Simulation summary

DFT (PBEsol) predicts that Sn4GeSi3 [R3m] (under +1% of biaxial strain in the (0001) plane) has a unit cell dimension a of 4.266 Å and a cell parameter along the c axis of 41.98 Å.
HSE06@PBE gives the (112̄0) InGaPAs surface [R3m, no. 160] (10.4-Å-thick slab) an ionization potential (IP) of 5.44 eV.
PBE+D3 predicts that Sb substituting for Sn in SnSi2O6 [C2] (1 in 4) has a total spin magnetic moment of the cell of 1 Bohr magnetons and a highest spin moment of any atom of 0.497 Bohr magnetons.
PBEsol+D3(BJ) predicts that the (100) Ga₂AlAsSb₂ surface [Imm2, no. 44] (4.3-Å-thick slab) has an ionization potential (IP) of 4.93 eV.